{"compound": "InN₄ScY₂", "space_group": "No. 160", "system": "(0001) in-plane biaxial strain of -4.5%", "method": "r²SCAN", "reciprocal of the direction-averaged inverse hole effective mass [m_e]": 0.431, "E_strain [meV/atom]": 76.42, "avg. in-plane stress (+ = tension) [GPa]": -21.61}
{"compound": "As₄Mg₃Y₂", "space_group": "No. 215", "system": "(001) in-plane biaxial strain of +1.5%", "method": "RPBE", "average electron effective mass [m_e]": 0.46}
{"compound": "berlinite (aluminium orthophosphate)", "space_group": "No. 152", "system": "ε = +3% along [112̄0], all other strain components zero", "method": "PBEsol", "computed bandgap [eV]": 5.57, "measured": "unstrained AlPO4 (phase not stated): optical gap 8.1 eV"}
{"compound": "NiAs-type CuSn", "system": "+1.5% uniaxial deformation along [0001]", "method": "PBEsol", "computed bandgap [eV]": 0.00}
{"compound": "InPPt₅", "space_group": "No. 123", "system": "(110) in-plane biaxial strain of +1%", "method": "PW91", "computed bandgap [eV]": 0.00}
{"compound": "Ba₂NbO₆Ti", "space_group": "No. 123", "system": "+2% biaxial strain in (001), no Poisson relaxation", "method": "PBE", "DOS near E_F (about ±0.2 eV) [states/eV per atom]": 0.232, "E_strain [meV/atom]": 12.23, "avg. in-plane stress (+ = tension) [GPa]": 7.079}
{"compound": "platinum disulphide", "space_group": "No. 164", "system": "(0001) in-plane biaxial strain of -0.8%", "method": "GFN1-xTB (tight binding)", "lowest zone-centre optic mode frequency (negative when imaginary) [1/cm]": -280.6}
{"compound": "AlAs₃Ga₂", "space_group": "No. 156", "method": "MACE-MPA-0 (machine-learned potential)", "volume per atom [Å³ per atom]": 23.5}
{"compound": "AuCuSn8", "space_group": "C222", "system": "-1% uniaxial strain along [100]", "method": "optB88-vdW", "E_strain [meV/atom]": 0.428, "applied uniaxial stress (σ > 0 for tension) [GPa]": -0.570}
{"compound": "Ge₂Si₂Ti₃V", "space_group": "No. 47", "system": "P = 8 GPa", "method": "PET-OMAD-S (machine-learned potential)", "remark": "without LO-TO splitting", "highest optical phonon frequency at Γ [1/cm]": 381}
{"compound": "VTi2C2N", "space_group": "P-3m1", "method": "PBEsol", "DOS near E_F (about ±0.2 eV) [states/eV per atom]": 0.302, "ħω_p (directional average) [eV]": 4.260, "Drude ħω_p (ab-plane component) [eV]": 4.627, "c-axis Drude plasma frequency [eV]": 3.408, "orientationally averaged ρλ figure of merit [10⁻¹⁶ Ω m²]": 13.58, "(ρλ)_ab [10⁻¹⁶ Ω m²]": 11.90}
{"compound": "SnSb2Te4", "system": "sheet, -1% biaxial strain in its plane", "method": "HSE06@PBE", "E_vac − E_CBM [eV]": 3.82}
{"compound": "Cd₄S₃Te", "space_group": "No. 215", "system": "ε = +2.4% along [111], all other strain components zero", "method": "PBEsol", "reciprocal of the direction-averaged inverse hole effective mass [m_e]": 0.198, "E_strain [meV/atom]": 3.626, "applied uniaxial stress (σ > 0 for tension) [GPa]": 2.038}
{"compound": "Li₆NbO₁₆Ta", "space_group": "No. 5", "method": "SevenNet-l3i5 (machine-learned potential)", "lowest zone-centre optic mode frequency (negative when imaginary) [1/cm]": -57.44}
{"compound": "TiPtS4", "space_group": "P2/m", "system": "on the lattice of CrPtS4", "method": "LAK", "remark": "doubtful", "DOS near E_F (about ±0.2 eV) [states/eV per atom]": 0.066}
{"compound": "GaAl2BN4", "space_group": "Pmm2", "method": "PBEsol", "reciprocal of the direction-averaged inverse hole effective mass [m_e]": 0.700, "shear modulus (VRH average) [GPa]": 136.2, "VRH Young's modulus [GPa]": 340.7, "Hill-averaged Poisson ratio": 0.251, "H_V (empirical estimate) [GPa]": 20.57}